First-principles data

Mn2Co3Si in Cmmm (+1.5% isotropic strain within the (001) plane) was studied in GGA-PBEsol, where its net spin moment equals 1.50 μB per atom.
C2H16B9N in P2_1 was studied in HSE06+D3(BJ), where its computed VBM–CBM gap equals 4.50 eV.
Within GGA-PBEsol, Tl2PuCl6 in P-3m1 is found to have a lowest ω_opt(Γ) (< 0 if imaginary) of -50.07 1/cm.
Within GGA-PBEsol, AuNiS2 in P2/c is found to have a density of states within about 0.2 eV of the Fermi energy of 0.542 states/eV per atom and an E − E(C2/c) of 13.73 meV/atom.
Within MEAM (force field), Fe5CoNi in Cm (remark: without LO-TO splitting) is found to have a maximum zone-center phonon frequency (no LO-TO splitting) of 292 1/cm.
Cs2CdZnF6 in Fm-3m was studied in MN12-SX, where its computed lowest direct bandgap equals 5.711 eV.
IrRhSn4 in P4/mmm was studied in rMGGAC, where its computed VBM–CBM gap equals 0.00 eV.
C16H4Cl4N4 in P-1 was studied in rVV10, where its computed VBM–CBM gap equals 1.55 eV.